Computed values

GGA-PBEsol predicts that the (11-20) facet of MAX-phase GaV2C (7.3 Å film) has a calculated band-gap energy of 0.00 eV.

OFR2 gives GaZn2LaGe [Imm2] (remark: doubtful: it includes the strain energy of another functional's geometry) a formation energy per atom of -0.52 eV per atom.

r²SCAN gives a (100) film of Au2InSn (about 8 Å thick ({11-20} on the underlying hexagonal axes)) a calculated band-gap energy of 0.00 eV.

HSE predicts that the (101) surface of WPt5Zn4 [P4/mmm] (8.3 Å film) has a DOS within ~0.2 eV of EF of 0.314 states/eV per atom.

mBJ predicts that a bismuth substitutional on magnesium in PbMgSe2 [R3m] (1 in 7) has a calculated width of the largest electronic gap close to EF of 0.817 eV and a calculated energy of the lowest unoccupied state relative to the highest occupied state of 0.000 eV.

SG4 gives the (001) facet of Bi2In2Au3 [C2/m] (17.2 Å film) a workfunction of 3.78 eV.

HSE predicts that ordered AlP0.25As0.75 [P3m1] has a formation energy per atom of -0.64 eV per atom.

GGA-PBEsol predicts that the (110) facet of GaRuZrSc [P4mm] (6.9 Å film) has a DOS within ~0.2 eV of EF of 0.820 states/eV per atom.

GGA-PBEsol gives the (110) facet of RuWTi2 [P4/mmm] (6.5 Å film) a workfunction of 4.65 eV.

HSE gives Ga7As5Sb2 [P1] a calculated width of the largest electronic gap close to EF of 0.766 eV and a calculated energy of the lowest unoccupied state relative to the highest occupied state of 0.766 eV.

r2SCAN-L predicts that PdPtMo [Imm2] has a calculated band-gap energy of 0.00 eV.

TASK gives GaAu2La2 [P4/mbm] a calculated band-gap energy of 0.00 eV.